First-principles data

Cd2MgZnSTe3 (space group #8) by BEEF-vdW (remark: doubtful: it includes the strain energy of another functional's geometry) → energy of mixing from Cd2Zn2STe3 and Cd2Mg2STe3 in the P3m1 structure 2.755 meV/atom
Cd4Mg3ZnS2Te6 (space group #8) by HSE (remark: doubtful: it includes the strain energy of another functional's geometry) → energy of mixing from Cd2Zn2STe3 and Cd2Mg2STe3 in the P3m1 structure -18.87 meV/atom